Calculated properties

## amorphous mixed oxide of indium, gallium and zinc in the atomic proportions 2:2:1, O atom (bonded to 2 In and 1 Ga at 1.83 to 2.21 Å), defect-free, quenched sample 2
HSE06 on r2SCAN geometries results
remark: such values missed their lab check; a learned potential made the glass
¹⁷O quadrupole coupling constant (C_Q): 5.55 MHz

## gas-phase dissociative electron attachment e⁻ + BMe2(CH2tBu) → BMe2⁻ + CH2tBu
r2SCAN-D4//ωB97X-D3(BJ) results
remark: not checked against measurements
thermodynamic threshold energy at 0 K: 4.02 eV

## gaseous MoH(CO)2⁺, triplet, cation of: dicarbonylhydridomolybdenum
r2SCAN-D4//ωB97X-D3(BJ) results
remark: a ground state's spin is unsure
electronic energy of the S = 2 state relative to the S = 1 state: 0.30 eV

## amorphous mixed oxide of indium, gallium and zinc in the atomic proportions 1:1:2, Zn atom (bonded to 4 O; to 5 O without the defect; 2.40 Å from the defect) at an O vacancy holding one H (charge +1; as H on metal; the missing O was bonded to 1 In, 1 Ga and 1 Zn; nearest metals Ga at 1.6 Å, In at 2.1 Å, Zn at 2.4 Å, Zn at 3.2 Å and Zn at 3.3 Å)
HSE06 on r2SCAN geometries results
remark: such values missed their lab check; a learned potential made the glass
⁶⁷Zn NQCC (C_Q): 31.8 MHz

## the gas-phase abstraction SiH(N(CH3)2)3 + OH → Si(N(CH3)2)3 + H2O
PW6B95-D3(BJ)//ωB97X-D3(BJ) results
remark: the same calculation in ωB97M-V missed its lab check on activation energies
doublet TS enthalpy relative to isolated reactants (T = 298 K): -23.7 kJ/mol

## monoclinic ZrO$_{2}$ (P2$_{1}$/c, no. 14), interstitial Au (Au$_\text{i}$) diffusion, path: the lowest for long-range travel within one plane, charge +3
PBEsol results
remark: a rival form or path lies close; not checked against measurements
migration volume (positive if pressure raises the barrier): 20.9 Å3
dE_m/dε for in-plane biaxial strain, (001) plane (ε > 0 in tension): 95 meV/%
strain derivative of the migration barrier for uniaxial stress along [100] (tensile strain positive): -40 meV/%

## polar dissociation of an isolated ZnFCl molecule to ZnCl⁺ and F⁻ by electron impact
r2SCAN-D4//ωB97X-D3(BJ) results
remark: not checked against measurements
thermodynamic threshold energy at 0 K: 10.96 eV

## the gas-phase ion-pair formation e⁻ + SnCl(OH)2 → Sn(OH)2⁺ + Cl⁻ + e⁻
CCSD(T)//ωB97X-D3(BJ) results
remark: not checked against measurements
thermodynamic threshold energy at 0 K: 7.78 eV

## perovskite SrTiO$_{3}$ supercell of 8 formula units with 1 Ti replaced by Y and another 1 by Nb, lowest arrangement found, stress-free, space group P1, pseudocubic axes a ≤ b ≤ c
PBEsol results
remark: not checked against measurements; omits the quantum motion that keeps real SrTiO3 non-polar; includes local shifts around the defects
mean Ti polar displacement along the a axis: 0.090 Å
mean polar off-centring of titanium along the b axis: 0.097 Å
average polar displacement of Ti along c: 0.130 Å

## otherwise H-covered Si(001)-2×1, reaction SbH3(g) → SbH2* + H* (dissociative adsorption) at the two atoms of one dimer (bare Ge and bare Ge), 2.36 nm² cell
r2SCAN+rVV10 results
remark: this method missed its lab check on barriers
barrier height referenced to the adsorbed state: 0.46 eV
ΔE$_{TS}$ with reactants at infinite separation as reference: -0.30 eV
ΔE‡_rev: 1.94 eV

## TiO$_{2}$:Y,W (α-PbO$_{2}$ type, 2 Y_Ti + 1 W_Ti per 8 f.u.), lowest arrangement found, stress-free, space group P1
HSE06 on r2SCAN+rVV10 geometries results
remark: not checked against measurements; the α-PbO2-type cell is partly reconstructed; the α-PbO2-type cell's phonons weren't tested
calculated energy gap: 4.3 eV

## Mo (Im$\bar{3}$m, no. 229), random distribution of P on the Mo sublattice, 12.0 per 100 lattice sites
PBEsol results
g(E$_{F}$), electronic density of states per atom at the Fermi level: 0.62 states/(eV atom)